First-principles data

An In atom (neighbours O at 2.11, 2.11 and 2.14 Å; nearest metal Zn at 3.33 Å; 2.36 Å from the defect) with the most spin in its sphere at an O vacancy (charge +1; the missing O was bonded to 1 In, 1 Ga and 2 Zn; nearest metals Zn at 2.1 Å, Ga at 2.2 Å, In at 2.4 Å, Zn at 2.9 Å and Zn at 2.9 Å) in low-density amorphous InGaZnO$_4$ (4.75 g/cm³) was studied in r2SCAN (remark: a learned potential made the glass; this form is never the stable one in HSE06), where its spin-up minus spin-down s-electron count in the atomic PAW sphere equals 0.210 electrons, its spin-up minus spin-down p occupancy of the atom's PAW sphere equals 0.096 electrons and its net spin of d character in the atom's projector augmented-wave sphere equals -0.002 electrons.

An In atom (neighbours O at 2.10, 2.12, 2.19, 2.22 and 2.26 Å; H at 2.01 Å; nearest metal Zn at 3.03 Å; 2.01 Å from the defect) at interstitial H (charge 0; as H on metal; nearest metals In at 2.0 Å, In at 2.2 Å, Ga at 2.3 Å, In at 2.5 Å and In at 3.3 Å) in a-InGaZnO (In:Ga:Zn = 4:2:3) was studied in LAK on r2SCAN geometries (remark: a learned potential made the glass; this form is never the stable one in HSE06), where its spin-up minus spin-down s-electron count in the atomic PAW sphere equals -0.001 electrons, its spin-up minus spin-down p occupancy of the atom's PAW sphere equals 0.016 electrons and its net spin of d character in the atom's projector augmented-wave sphere equals 0.014 electrons.

An H atom (neighbours In at 2.03 Å (which has 5 O); nearest O at 2.65 and 2.72 Å; H at 0.930 Å) at an O vacancy holding two H (charge +1; as H2; the missing O was bonded to 2 In, 1 Ga and 1 Zn; nearest metals Zn at 2.3 Å, In at 2.3 Å, In at 2.5 Å, Ga at 2.5 Å and In at 3.3 Å) in amorphous In-Ga-Zn oxide (In:Ga:Zn = 1:2:1) was studied in LAK on r2SCAN geometries (remark: a learned potential made the glass; this form is never the stable one in HSE06), where its spin-up minus spin-down s-electron count in the atomic PAW sphere equals 0.060 electrons.

Within HSE06 on r2SCAN geometries, a Zn atom (neighbours O at 1.93, 2.01, 2.03 and 2.07 Å; H at 2.02 Å; nearest metal Zn at 2.86 Å; 2.02 Å from the defect) at interstitial H (charge 0; as H on metal; nearest metals Zn at 1.7 Å, Zn at 2.0 Å, Zn at 2.0 Å, Zn at 2.7 Å and Zn at 3.1 Å) in amorphous InZnO_x (In/Zn = 1/3) (remark: a learned potential made the glass; the structure isn't a minimum in HSE06; this form is never the stable one in HSE06) is found to have a spin-up minus spin-down s-electron count in the atomic PAW sphere of -0.006 electrons, a spin-up minus spin-down p occupancy of the atom's PAW sphere of -0.004 electrons and a net spin of d character in the atom's projector augmented-wave sphere of 0.016 electrons.

A Ga atom (neighbours O at 1.84, 1.85, 1.87 and 1.91 Å; nearest metal Ga at 3.20 Å; 4.09 Å from the defect) at an O vacancy (charge +1; the missing O was bonded to 4 Ga; nearest metals Ga at 1.7 Å, Ga at 2.1 Å, Ga at 2.2 Å, Ga at 2.3 Å and Ga at 3.3 Å) in amorphous form of Ga$_2$O$_3$ was studied in LAK on r2SCAN geometries (remark: a learned potential made the glass; this form is never the stable one in HSE06), where its spin-up minus spin-down s-electron count in the atomic PAW sphere equals 0.006 electrons, its spin-up minus spin-down p occupancy of the atom's PAW sphere equals 0.005 electrons and its net spin of d character in the atom's projector augmented-wave sphere equals 0.001 electrons.

An In atom (neighbours O at 2.10, 2.14, 2.16, 2.31, 2.37 and 2.38 Å; nearest metal In at 3.34 Å; 4.77 Å from the defect) at an O vacancy (charge +1; the missing O was bonded to 3 In and 1 Ga; nearest metals Ga at 1.7 Å, In at 2.2 Å, In at 2.5 Å, In at 2.9 Å and In at 3.4 Å) in a-InGaZnO (In:Ga:Zn = 3:1:1) was studied in r2SCAN (remark: a learned potential made the glass; this form is never the stable one in HSE06), where its spin-up minus spin-down s-electron count in the atomic PAW sphere equals 0.002 electrons, its spin-up minus spin-down p occupancy of the atom's PAW sphere equals 0.001 electrons and its net spin of d character in the atom's projector augmented-wave sphere equals 0.001 electrons.

Within LAK on r2SCAN geometries, a Zn atom (neighbours O at 1.93, 1.95, 1.98 and 2.16 Å; H at 1.85 Å; nearest metal Zn at 2.77 Å; 1.85 Å from the defect) at interstitial H (charge 0; as H on metal; nearest metals Zn at 1.9 Å, Zn at 1.9 Å, Zn at 2.8 Å, Ga at 2.9 Å and Ga at 3.4 Å) in amorphous GaZnO_x (Ga/Zn = 1/2) (remark: a learned potential made the glass; the structure isn't a minimum in HSE06; this form is never the stable one in HSE06) is found to have a spin-up minus spin-down s-electron count in the atomic PAW sphere of -0.011 electrons, a spin-up minus spin-down p occupancy of the atom's PAW sphere of 0.002 electrons and a net spin of d character in the atom's projector augmented-wave sphere of 0.059 electrons.

Within HSE06 on r2SCAN geometries, an In atom (neighbours O at 2.09, 2.13, 2.15, 2.20 and 2.28 Å; nearest metal Zn at 3.10 Å; 7.05 Å from the defect) at an O vacancy holding one H (charge 0; as H on metal; the missing O was bonded to 1 In and 3 Ga; nearest metals Ga at 1.8 Å, Ga at 2.0 Å, Ga at 2.4 Å, In at 2.5 Å and Ga at 3.3 Å) in amorphous In-Ga-Zn oxide (In:Ga:Zn = 1:4:1) (remark: a learned potential made the glass; this form is never the stable one in HSE06) is found to have a spin-up minus spin-down s-electron count in the atomic PAW sphere of 0.005 electrons, a spin-up minus spin-down p occupancy of the atom's PAW sphere of 0.003 electrons and a net spin of d character in the atom's projector augmented-wave sphere of 0.000 electrons.

Within LAK on r2SCAN geometries, a Zn atom (neighbours O at 1.97, 2.03, 2.09 and 2.10 Å; H at 1.70 Å; nearest metal Zn at 2.95 Å; 1.7 Å from the defect) at interstitial H (charge 0; as H on metal; nearest metals Zn at 1.7 Å, In at 2.3 Å, Zn at 2.5 Å, Ga at 2.6 Å and Ga at 3.2 Å) in a-InGaZnO (In:Ga:Zn = 1:3:6) (remark: a learned potential made the glass; the structure isn't a minimum in HSE06; this form is never the stable one in HSE06) is found to have a spin-up minus spin-down s-electron count in the atomic PAW sphere of -0.013 electrons, a spin-up minus spin-down p occupancy of the atom's PAW sphere of 0.003 electrons and a net spin of d character in the atom's projector augmented-wave sphere of 0.070 electrons.

Within r2SCAN, an O atom (neighbours Ga at 1.82 Å (which has 3 O), Zn at 1.99 Å (4 O), Zn at 2.12 Å (4 O), In at 2.28 Å (6 O); 3.05 Å from the defect) at an O vacancy (charge +1; the missing O was bonded to 1 In and 2 Ga; nearest metals Ga at 1.8 Å, In at 2.3 Å, Ga at 3.0 Å, Zn at 3.1 Å and Ga at 3.4 Å) in amorphous In-Ga-Zn oxide (In:Ga:Zn = 1:1:2) (remark: a learned potential made the glass; it may ionize in a larger cell; this form is never the stable one in HSE06) is found to have a spin-up minus spin-down s-electron count in the atomic PAW sphere of 0.005 electrons and a spin-up minus spin-down p occupancy of the atom's PAW sphere of 0.031 electrons.

An In atom (neighbours O at 2.06, 2.13 and 2.17 Å; nearest metal Zn at 2.71 Å; 2.14 Å from the defect) with the most spin in its sphere at an O vacancy holding one H (charge 0; as H on metal; the missing O was bonded to 2 In, 1 Ga and 1 Zn; nearest metals Ga at 2.0 Å, In at 2.1 Å, In at 2.2 Å, Zn at 2.4 Å and In at 3.4 Å) in a-InGaZnO (In:Ga:Zn = 5:1:3) was studied in r2SCAN (remark: a learned potential made the glass; this form is never the stable one in HSE06), where its spin-up minus spin-down s-electron count in the atomic PAW sphere equals 0.162 electrons, its spin-up minus spin-down p occupancy of the atom's PAW sphere equals 0.103 electrons and its net spin of d character in the atom's projector augmented-wave sphere equals -0.003 electrons.

An O atom (neighbours Ga at 1.81 Å (which has 3 O), Ga at 1.90 Å (5 O), In at 2.28 Å (6 O); 2.92 Å from the defect) at an O vacancy (charge +1; the missing O was bonded to 2 In and 1 Ga; nearest metals Ga at 2.0 Å, In at 2.3 Å, In at 2.4 Å, Ga at 2.9 Å and In at 3.5 Å) in amorphous InGaO_x (In/Ga = 3/1) was studied in r2SCAN (remark: a learned potential made the glass; it may ionize in a larger cell; this form is never the stable one in HSE06), where its spin-up minus spin-down s-electron count in the atomic PAW sphere equals 0.004 electrons and its spin-up minus spin-down p occupancy of the atom's PAW sphere equals 0.027 electrons.